First-principles data

r²SCAN+U gives F6TiU (Immm) a Bader volume averaged over U sites of 20.8 Å³, a Bader volume averaged over Ti sites of 8.2 Å³ and a Bader volume averaged over F sites of 17.3 Å³. r²SCAN+rVV10 predicts that Cl2CsK2ORb (I4mm) has a Bader volume averaged over Cs sites of 39.7 Å³, a Bader volume averaged over Rb sites of 31.0 Å³, a Bader volume averaged over K sites of 20.4 Å³, a Bader volume averaged over O sites of 18.7 Å³ and a Bader volume averaged over Cl sites of 40.0 Å³. r²SCAN predicts that CuNb2P (P2_1/m) has a Bader volume averaged over Nb sites of 14.5 Å³, a Bader volume averaged over Cu sites of 13.3 Å³ and a Bader volume averaged over P sites of 16.6 Å³. r²SCAN predicts that Ni2RuTa (I4/mmm) has a Bader volume averaged over Ta sites of 12.5 Å³, a Bader volume averaged over Ni sites of 11.8 Å³ and a Bader volume averaged over Ru sites of 15.7 Å³.